First-principles data

Compound & Case & Theory & Remark & Isotropic hyperfine interaction with the ²⁹Si nucleus [MHz] & ²⁹Si anisotropic hyperfine parameter b (with A∥ = a + 2b) [MHz] \\
\hline
c-elemental silicon & nearest-neighbor Ga_{Si}–Fe_{i} pair, charge +1, spin 2, about Cs symmetry, nucleus: Si with 3 Si at 2.35 to 2.40 Å, 1 Ga at 2.49 Å and 1 Fe at 2.62 Å, 2.62 Å from the atom with the most spin, mean of 2 alike & r²SCAN on HSE06 geometries & the isotropic part lacks core polarization & -10.0 & -3.23 \\